DFT results

With r²SCAN+rVV10, we obtain for an α-In2Se3-type monolayer of GaInSe2Te (Se-Ga-Te-In-Se from the bottom) (the polar form is the one with its fourfold metal below, lowest form kept from a search in a 1×1 cell, on the polar form's lattice, space group P3m1) (remark: not checked against measurements; rough, as the gap is nearly or fully closed; only roughly relaxed, and may have returned to the polar or another known form) a magnitude of the electrostatic potential step across it of 1.05 V and a thickness between its outer atomic planes of 6.81 Å.